crystal & space group & theory & remark & result \\
\hline
yttrium silver selenide YAgSe2 & P2/m & GGA-PBEsol & - & mean distance from the Se site to its 5 nearest neighbours 2.765 Å \\
Ca2Pd4SiGeAs2 & Amm2 & HSE & - & volume 18 Å³/atom \\
Mo-V-Ru compound Mo4VRu & P4/mmm & GGA-PBEsol & - & bulk modulus 270 GPa \\
L12 Pt3Ni & - & HSE & doubtful & energy of formation -0.1 eV/atom \\